Calculated properties

crystal, symmetry, method, result
Li2EuSiO4, #121, r2SCAN, average QTAIM charge of Li 0.89 e; average QTAIM charge of Eu 1.57 e; average QTAIM charge of Si 3.29 e; average QTAIM charge of O -1.66 e
C15H10KNO5, #4, r²SCAN+rVV10, heat of formation -0.41 eV atom⁻¹
Ba5SrLa2Fe4O15, #9, r²SCAN+U, effective mass of electrons 17.00 m0
Cs2TlLaF6, #14, r2SCAN, E_hull 47 meV per atom; atomization energy per atom 4.56 eV atom⁻¹; ρ 5.03 g cm⁻³; DFT+SOC formation energy -3.279 eV atom⁻¹